Simulation summary

Task: estimate the PET-OMat-S (machine-learned potential) result for the (101) surface plane of AuPtCa<sub>4</sub> in P4/mmm, No. 123 (thickness t = 8.1 Å).
Answer: specific surface energy 0.40 J/m²

Q: What does vdW-DF2 give for the (11-20) surface plane of Hg<sub>2</sub>NaRbBr<sub>6</sub> in R-3, No. 148 (thickness t = 3.6 Å) (remark: doubtful: it includes the strain energy of another functional's geometry)?
A: The specific surface energy is 0.12 J/m².

Q: What does DFT-r2SCAN give for the (0001) surface of Rh2In3 in P-3m1 (10.9 Å film)?
A: The specific surface energy is 1.03 J/m².

Q: What does DFT-r2SCAN give for the (110) surface plane of Sn<sub>6</sub>CuAu<sub>3</sub>Pd<sub>2</sub> in C2/m, No. 12 (thickness t = 8.2 Å)?
A: The specific surface energy is 0.87 J/m².

Q: What does DFT-PBEsol give for the (110) surface plane of GaCo<sub>2</sub>Ge in Fm-3m, No. 225 (thickness t = 4.0 Å)?
A: The specific surface energy is 1.42 J/m².

Q: What does r2SCAN+SOC give for the (11-20) surface plane of NbTaC<sub>2</sub> in R3m, No. 160 (thickness t = 6.2 Å) (remark: doubtful: it includes the strain energy of another functional's geometry)?
A: The specific surface energy is 3.38 J/m².

Q: What does DFT-HSE06 give for the (001) surface of TaNb2Mo3 in Pmma (9.6 Å film) (remark: doubtful: it includes the strain energy of another functional's geometry)?
A: The specific surface energy is 3.56 J/m².

Q: What does PET-MAD-S 1.6 (machine-learned potential) give for the (101) surface plane of In<sub>2</sub>Ir<sub>3</sub>V in P4/mmm, No. 123 (thickness t = 11.2 Å)?
A: The specific surface energy is 1.95 J/m².

Q: What does rev-vdW-DF2 give for the (10-10) surface plane of Cu<sub>2</sub>IrMg<sub>3</sub> in P-3m1, No. 164 (thickness t = 11.4 Å) (remark: doubtful: it includes the strain energy of another functional's geometry)?
A: The specific surface energy is 1.57 J/m².

Q: What does DFT-r2SCAN give for the (010) surface plane of Ga<sub>3</sub>InCu in P2<sub>1</sub>/m, No. 11 (thickness t = 7.8 Å)?
A: The specific surface energy is 0.69 J/m².

Q: What does PET-MAD-S 1.6 (machine-learned potential) give for the (10-11) surface plane of Rh<sub>6</sub>Ta<sub>7</sub> in R-3m, No. 166 (thickness t = 4.4 Å)?
A: The specific surface energy is 2.81 J/m².

Q: What does WC give for the (001) surface plane of Al<sub>8</sub>Au in I4/mmm, No. 139 (thickness t = 8.0 Å) (remark: doubtful: it includes the strain energy of another functional's geometry)?
A: The specific surface energy is 1.02 J/m².

Task: estimate the r2SCAN+SOC result for the (10-10) surface plane of Bi<sub>2</sub>AsTe in R-3m, No. 166 (thickness t = 5.2 Å) (remark: doubtful: it includes the strain energy of another functional's geometry).
Answer: specific surface energy 0.24 J/m²

Q: What does DFT-r2SCAN give for the (110) surface plane of In<sub>3</sub>NP<sub>2</sub> in Cmc2<sub>1</sub>, No. 36 (thickness t = 3.8 Å)?
A: The specific surface energy is 0.55 J/m².

Task: estimate the DFT-PBEsol result for the (100) surface plane of Pt<sub>2</sub>La<sub>2</sub>Ca in P4/mbm, No. 127 (thickness t = 4.0 Å).
Answer: specific surface energy 1.05 J/m²

Task: estimate the MS-B86bl result for the (100) surface plane of Au<sub>2</sub>ThK<sub>2</sub>Te<sub>4</sub> in C2/m, No. 12 (thickness t = 8.1 Å) (remark: doubtful: it includes the strain energy of another functional's geometry).
Answer: specific surface energy 0.13 J/m²

Task: estimate the DFT-r2SCAN result for the (10-10) surface plane of Al<sub>3</sub>AuIr<sub>2</sub>Zr<sub>3</sub> in P-62m, No. 189 (thickness t = 6.3 Å).
Answer: specific surface energy 2.21 J/m²

Q: What does DFT-HSE06 give for the (100) surface plane of ZnBe<sub>3</sub>O<sub>4</sub> in I-42m, No. 121 (thickness t = 6.0 Å)?
A: The specific surface energy is 3.11 J/m².

Task: estimate the DFT-PBEsol result for the (0001) surface plane of Al<sub>2</sub>Ga<sub>4</sub>Ag<sub>2</sub>Mg<sub>3</sub> in P-3m1, No. 164 (thickness t = 12.2 Å).
Answer: specific surface energy 0.78 J/m²

Q: What does r2SCAN+SOC give for the (100) surface plane of NbHfN<sub>2</sub> in Pbcm, No. 57 (thickness t = 12.2 Å) (remark: doubtful: it includes the strain energy of another functional's geometry)?
A: The specific surface energy is 2.59 J/m².

Task: estimate the DFT-PBEsol result for the (001) surface of RuNiAl in Cmcm (3.8 Å film).
Answer: specific surface energy 2.34 J/m²

Task: estimate the DFT-r2SCAN result for the (11-20) surface of Sr2NiCu in R3m (4.2 Å film).
Answer: specific surface energy 0.71 J/m²

Q: What does DFT-HSE06 give for the (11-20) surface plane of AlNiPdHf in P6<sub>3</sub>mc, No. 186 (thickness t = 10.4 Å) (remark: doubtful: it includes the strain energy of another functional's geometry)?
A: The specific surface energy is 2.03 J/m².

Task: estimate the DFT-r2SCAN result for the (001) surface plane of MoCuO<sub>4</sub>-III (thickness t = 5.8 Å) (remark: not the ground state).
Answer: specific surface energy 0.37 J/m²

Task: estimate the DFT (LDA) result for the (100) surface plane of GeO<sub>2</sub> in Pnma, No. 62 (thickness t = 4.8 Å) (remark: doubtful: it includes the strain energy of another functional's geometry).
Answer: specific surface energy 0.95 J/m²

Task: estimate the DFT-r2SCAN result for the (110) surface plane of Ni<sub>3</sub>PdFe<sub>2</sub>Mn<sub>2</sub> in P4/mmm, No. 123 (thickness t = 5.6 Å).
Answer: specific surface energy 1.99 J/m²

Q: What does EAM (force field) give for the (11-20) surface plane of Al<sub>3</sub>Cu<sub>2</sub>Co in P3m1, No. 156 (thickness t = 6.8 Å)?
A: The specific surface energy is 1.42 J/m².

Q: What does DFT-HSE06 give for the (10-10) surface of ZrPtSi in P63mc (7.3 Å film) (remark: doubtful: it includes the strain energy of another functional's geometry)?
A: The specific surface energy is 2.32 J/m².

Q: What does SevenNet-0 (machine-learned potential) give for the (0001) surface plane of W<sub>5</sub>Nb<sub>2</sub> in R-3m, No. 166 (thickness t = 6.4 Å)?
A: The specific surface energy is 4.71 J/m².

Q: What does DFT-PBEsol give for the (110) surface plane of CuGdS<sub>2</sub> in P2<sub>1</sub>/c, No. 14 (thickness t = 9.3 Å)?
A: The specific surface energy is 0.69 J/m².

Q: What does HSEsol give for the (101) surface plane of Ti<sub>4</sub>SiBi<sub>2</sub> in I4/mcm, No. 140 (thickness t = 4.4 Å) (remark: doubtful: it includes the strain energy of another functional's geometry)?
A: The specific surface energy is 1.49 J/m².

Task: estimate the DFT-HSE06 result for the (010) surface plane of Sc<sub>6</sub>Te<sub>3</sub>SeS<sub>2</sub> in C2/m, No. 12 (thickness t = 5.8 Å) (remark: doubtful: it includes the strain energy of another functional's geometry).
Answer: specific surface energy 0.92 J/m²